GFN1-xTB (tight binding) predicts that RhPt₈ intermetallic [I4/mmm] has a frequency of the lowest Γ-point optical mode (negative values denote imaginary frequencies) of 73.33 cm^-1. MACE-MPA-0 (machine-learned potential) predicts that SrNbSe3 [Pm-3m] (remark: without LO-TO splitting) has a highest phonon wavenumber at q = 0 (without LO–TO splitting) of 215 cm^-1.